DFT results

1. α-quartz SiO2(0001) with 9.7 geminal silanols per nm², etch step (*O)2SiF(OH) + HF(g) + HF(g) → (*O)SiF2(OH) + *OH + HF(g) (HF breaking the Si-O back bond, with a second HF as the proton's relay), 1.44 nm² cell: ωB97M-V//r2SCAN+rVV10 with a CCSD(T) cluster correction (remark: not checked against measurements) co-adsorption energy of both molecules before reaction (negative if bound) -0.98 eV, reaction energy (from the separated reactants to the separated products) -0.03 eV, reaction energy (from the separated reactants to the adsorbed products, before desorption) -0.48 eV